Simulation summary

Compound  System  Method  Shortest Cl-Zr bond length between adsorbate and surface [Å]  min. d(H···Cl), H-bond with surface O-H as the donor [Å]
atomic Cl adsorbed on hydroxylated monoclinic ZrO2(-111), with 2.3 terminal OH, 2.3 bridging OH and 2.3 H2O per nm²  surface coverage 0.75 /nm²  r2SCAN+rVV10  2.62  2.32